DFT results

One impact of a neutral 5 eV Cl atom on Si(100)-(2×1), with one F on each dimer atom (incident along the normal, on a line that passes 1.31 Å from Si 2.5 Å below the top and 0.63 Å from Si 3.9 Å below the top, slab at 0 K) was studied in PBEsol on r2SCAN geometries (remark: not checked against measurements; one trajectory, not a mean), where its lasting energy change (of the relaxed slab holding the Cl and whatever left it, at rest, over the untouched slab and the free projectile) equals -2.48 eV.